Calculated properties

| Compound | Symmetry | System | Theory | Remark | Substitution energy E_sub [eV] |
|---|---|---|---|---|---|
| AlFeLa2O6 | #148 | Ni_Fe, sublattice concentration 1/4 | PBEsol | - | 0.82 |
| Ti8C5 | #166 | N_C (site 2 of 3), sublattice concentration 1/10 | PET-MAD-S 1.6 (machine-learned potential) | - | -2.26 |
| ordered Zr0.5Ti0.5O2 | #119 | Hf_Zr, sublattice concentration 1/5 | PET-OMat-S (machine-learned potential) | - | -0.39 |
| PtHfS2Se2 | #6 | Sb_Se (next to 2 Hf and 1 Pt), sublattice concentration 1/8 | r2SCAN+D3(BJ) | - | 1.69 |
| Ga4Se3S | P3m1 | As substituting for Se (site 2 of 3), 1 in 12 | PET-OMat-S (machine-learned potential) | doubtful: it includes the strain energy of another functional's geometry | 1.46 |
| MnPtSb | F-43m | Pb substituting for Sb, 1 in 8 | PET-OMat-S (machine-learned potential) | - | 0.87 |
| ordered CdSe0.5Te0.5 | #156 | Sb_Te, sublattice concentration 1/9 | PBE | - | 1.53 |
| ordered In0.5Ga0.5Te | #166 | Cd_In, sublattice concentration 1/7 | r2SCAN | - | -0.07 |
| MoTaS2Se2 | #156 | As_S (next to 3 Mo), -1.5% biaxial strain in the (0001) plane, 1/8 doping | rev-vdW-DF2 | doubtful: it includes the strain energy of another functional's geometry | 2.08 |
| Zr3Ge3N8 | #5 | Al_Ge (site 2 of 2), sublattice concentration 1/6 | vdW-DF2 | doubtful: it includes the strain energy of another functional's geometry | -2.73 |
| Al2Sc2Y3N7 | #160 | S_N (site 2 of 7), sublattice concentration 1/21 | r2SCAN | doubtful | 0.27 |
| PbSiC2 | #115 | Sb_Pb, sublattice concentration 1/8 | PBE | doubtful: it includes the strain energy of another functional's geometry | -0.06 |
| ordered Ga0.25Al0.75N | #111 | Pb_Ga, -3% biaxial strain in the (001) plane, 1/4 doping | PBEsol | - | 5.13 |
| PtTiSe4 | #164 | Sb_Ti, sublattice concentration 1/4 | r2SCAN+rVV10 | doubtful: it includes the strain energy of another functional's geometry | 3.27 |
| AuNa2 | #140 | W_Na, sublattice concentration 1/16 | MACE-MPA-0 (machine-learned potential) | - | 4.36 |
| NbSi2 | #151 | Zr_Nb, sublattice concentration 1/9 | LDA | doubtful: it includes the strain energy of another functional's geometry | 0.04 |
| HfPtSi | Pnma | Ta substituting for Hf, 1 in 8 | MACE-MPA-0 (machine-learned potential) | - | 1.13 |
| ordered In0.5Ga0.25Al0.25N | #82 | Ti_In (site 2 of 2), sublattice concentration 1/8 | PBEsol | - | -2.11 |
| ordered Hf0.125Zr0.875N | #12 | Bi_Zr (site 2 of 4), sublattice concentration 1/14 | MACE-MPA-0 (machine-learned potential) | - | 7.19 |
| ordered TiPtGe0.75Si0.25 | #38 | Zr_Ti (site 2 of 3), sublattice concentration 1/8 | PBEsol | - | -0.23 |
| GeC3O8 | #5 | Sb_C (site 2 of 2), sublattice concentration 1/6 | r2SCAN | doubtful: it includes the strain energy of another functional's geometry | -0.70 |
| ordered Hf0.5Zr0.5N | #51 | Cl_N (next to 4 Hf and 2 Zr), sublattice concentration 1/16 | PBEsol | - | 4.15 |
| YSc3AlN5 | R3m | S substituting for N (site 1 of 5), 1 in 15 | LDA | doubtful: it includes the strain energy of another functional's geometry | 1.49 |
| AlIn4N2Sb3 | #8 | Ge_Sb (next to 4 In), sublattice concentration 1/9 | r2SCAN | doubtful: it includes the strain energy of another functional's geometry | 0.29 |
| Rh6B2Sn5 | P-62m | O substituting for B (site 1 of 2), 1 in 4 | SevenNet-0 (machine-learned potential) | - | 2.76 |
| SiGe2N4 | #1 | Al_Ge (site 6 of 8), sublattice concentration 1/8 | PET-OMat-S+D3(BJ) (machine-learned potential) | - | -1.39 |
| ordered In0.5GaAl0.5O3 | #146 | Mg_Al, sublattice concentration 1/4 | PBE | - | 2.81 |
| hexagonal GeSb4Te7 | #164 | Pb_Sb (site 2 of 2), sublattice concentration 1/16 | LDA | doubtful: it includes the strain energy of another functional's geometry | -0.36 |
| SbNbS4 | #187 | I_S (next to 3 Sb), sublattice concentration 1/16 | MACE-MPA-0 (machine-learned potential) | doubtful: it includes the strain energy of another functional's geometry | -0.66 |
| Ag3InO2 | #166 | Mg_In, sublattice concentration 1/4 | LDA | doubtful: it includes the strain energy of another functional's geometry | -1.99 |
| ordered CdS0.5Se0.5 | #160 | F_S, sublattice concentration 1/7 | SevenNet-0 (machine-learned potential) | - | -1.61 |
| Al4P3As | Amm2 | Sn substituting for Al (next to 1 As and 3 P), 1 in 16 | AM05 | doubtful: it includes the strain energy of another functional's geometry | 1.79 |